Simulation summary

transition-state theory on r2SCAN+rVV10 gives the reaction Mo(PhEt)2 → Mo(PhEt)* + PhEt (Mo(PhEt)2 = bis(ethylbenzene)molybdenum) on chlorinated (-111) face of monoclinic-phase HfO2 with 2.3 singly coordinated and 6.9 bridging Cl ligands per nm² (surface cell area 1.31 nm², p = 10 Pa) (remark: this method missed its lab check on sticking probabilities; a lower path may exist; a spin crossing wasn't calculated; includes the strain of a crowded layer; the saddle may be that of another motion) a log10 of the reverse rate constant in s⁻¹ (250 °C) of 7.2 and a log10 of the reaction probability per collision (250 °C) of -13.0.
transition-state theory on r2SCAN+rVV10 predicts that the reaction HfI4 → HfI3* + I* at a full inhibitor layer of (dimethylamino)trimethylsilane (bound by SiMe3(NMe2) → SiC5H14N* + ½ H2; 2.0 per nm²) on bare W(110) (1.48 nm² cell, gas at 10 Pa) (remark: not checked against measurements; from a constrained structure, not a true saddle; the inhibitors move aside, over an unknown barrier; the rate leaves out the wait in a deeper state, so may be far too fast; the top may be a constrained point on the way into the layer; with estimated vibrations) has a log10 of the prefactor of the reaction from the adsorbed state in s⁻¹ (250 °C) of 12.5 and a log10 of the rate constant of the reaction from the adsorbed state in s⁻¹ (250 °C) of 11.3.
transition-state theory on r2SCAN+rVV10 predicts that the reaction Hf(MeCp)2Me(OMe) → Hf(MeCp)2(OMe)* + Me* (opening one of the surface's Si-O bonds; Hf(MeCp)2Me(OMe) = methoxo(methyl)bis(methylcyclopentadienyl)hafnium) on dried a-SiO2 with strained, exposed Si sites and 1.4 free OH/nm² (surface cell area 1.45 nm², p = 10 Pa) (remark: this method missed its lab check on sticking probabilities; a higher saddle may lie on the way; one patch of a glass that a learned potential made; the slab has a lower form) has a Arrhenius activation energy of the reaction from the adsorbed state (250 °C) of 0.82 eV, a log10 of the prefactor of the reaction from the adsorbed state in s⁻¹ (250 °C) of 12.9, a log10 of the rate constant of the reaction from the adsorbed state in s⁻¹ (250 °C) of 5.0, a log10 of the reverse rate constant in s⁻¹ (250 °C) of -9.1 and a log10 of the reaction probability per collision (250 °C) of 0.0.
r2SCAN+rVV10 gives the reaction Mo(CO)6 → Mo(CO)5* + CO* at a full inhibitor layer of acetylacetone (enol) (bound by Hacac → C5H7O2* + ½ H2; 3.4 per nm²) on clean TiN(100) (simulation cell cross-section 1.78 nm²) a reacting Mo-C distance at the transition state of 3.42 Å and a reacting C-Ti distance at the transition state of 3.52 Å.
transition-state theory on r2SCAN+rVV10 predicts that the reaction Ru(EtCp)2 → C14H17Ru* + H* (by C-H scission; Ru(EtCp)2 = bis(ethylcyclopentadienyl)ruthenium) at a full inhibitor layer of isopropanol (bound by iPrOH → C3H7O* + ½ H2; 3.4 per nm²), less one molecule per cell, on bare Cu(111) (1.48 nm² cell, gas at 10 Pa) (remark: not checked against measurements; the inhibitors move aside, over an unknown barrier; with estimated vibrations) has a Arrhenius activation energy of the reaction from the adsorbed state (250 °C) of 1.16 eV, a log10 of the prefactor of the reaction from the adsorbed state in s⁻¹ (250 °C) of 13.9, a log10 of the rate constant of the reaction from the adsorbed state in s⁻¹ (250 °C) of 2.7, a log10 of the reverse rate constant in s⁻¹ (250 °C) of 6.2 and a log10 of the reaction probability per collision (250 °C) of -6.7.
transition-state theory on optB88-vdW//r2SCAN+rVV10 gives tris(acetylacetonato)ruthenium adsorbed on a full inhibitor layer of (dimethylamino)trimethylsilane (bound by SiMe3(NMe2) → SiC5H14N* + ½ H2; 1.9 per nm²), less one molecule per cell, on bare ruthenium(0001) (surface cell area 1.57 nm², p = 10 Pa) (remark: not checked against measurements; with estimated vibrations) a log10 of the equilibrium fractional coverage by the intact molecule, ignoring reactions (250 °C) of -7.5.